Simulation summary

We ran DFT-PBE on the cerium cobalt phosphide Ce3Co7P5 in I-4m2 and found that its net moment is 0.36 μB/atom.
We ran r2SCAN+U on the beryllium aluminum vanadium oxide BeAl2VO6 in Pna21 (remark: the magnetic order is undecided) and found that its net moment is 0.10 μB/atom.
When Sr2GeO4 in P21/c is calculated with DFT (r2SCAN), the net moment is 0.00 μB/atom.
We ran r2SCAN+rVV10 on Cs2FeO4 in P-3m1 and found that its net moment is 0.00 μB/atom.
We ran r2SCAN+D4 on the bismuth aluminum iodide BiAl2I7 in P21/m and found that its net moment is 0.00 μB/atom.
When the manganese vanadium fluoride MnVF4 in P2 is calculated with r2SCAN+U, the net moment is 0.11 μB/atom.
When intermetallic Sc12Ni3Zn4 in R3 is calculated with DFT-PBE, the net moment is 0.00 μB/atom.
We ran r2SCAN+rVV10 on Na4CrSe2Br3 in P63/mmc (remark: the magnetic order is undecided) and found that its net moment is 0.30 μB/atom.
We ran hybrid DFT (HSE06) on Cu3BS3 in P63 and found that its net moment is 0.00 μB/atom.
We ran DFT (r2SCAN) on the magnesium titanium hydride Mg2TiH6 in Immm and found that its net moment is 0.00 μB/atom.
We ran DFT-PBE on the lithium vanadium fluoride Li2V5F12 in P312 and found that its net moment is 0.47 μB/atom.
When Gd2CoGa8 in P4/mmm is calculated with DFT (r2SCAN), the net moment is 0.00 μB/atom.